Q: What does HSE06 hybrid DFT give for a Si dangling bond (backed by two C and one N) with added SH near the interface of nitrided SiO2 on 4H-SiC(11-20) (0.7 Å into the 4H-SiC from interface 2) (remark: one site in one model; shallow levels aren't counted; a lower structure may be missing)?
A: The equilibrium defect charge for any Fermi-level position in the band gap of 4H-SiC is 0.00 e.